Formula; Space group; Case; Theory; Remark; Energy of formation [eV]
PbSr4O5; I4, no. 79; neutral Va_Pb, 40-atom cell, from the pure elements; SevenNet-0+D3(BJ) (machine-learned potential); -; 1.6
Fe2Rb4S5; P-1, no. 2; neutral Cu_i, 44-atom cell, from the pure elements; WC; "not the ground state; doubtful: it includes the strain energy of another functional's geometry"; 0.4
CsKPdH2; I4mm; neutral K-on-Cs antisite, 25-atom cell, from the pure elements; SevenNet-l3i5 (machine-learned potential); doubtful: it relaxed to a cell whose proportions differ from the given one's by over 8%; -0.1
AuBe5-type Ni5U; -; neutral H_i, 24-atom cell, Ni-rich; DFT (PBEsol); -; -0.2
orthorhombic Sr2Si; Pnma, no. 62; neutral Va_Sr (3-fold site), 24-atom cell, Sr-rich; rev-vdW-DF2; -; 2.4
Al3Ni2Co6Rh; Fmmm, no. 69; neutral Va_Al (next to 8 Co, 3 Ni and 1 Rh), 36-atom cell, from the pure elements; r2SCAN+rVV10; doubtful: it includes the strain energy of another functional's geometry; 2.7
Sc4IrCu2In; R-3m; neutral In vacancy, 32-atom cell, from the pure elements; hybrid DFT (HSE06); doubtful: it includes the strain energy of another functional's geometry; 1.8
Cu2NiLa; R3m, no. 160; neutral Cu_Ni, 32-atom cell, from the pure elements; DFT (r2SCAN); -; 0.1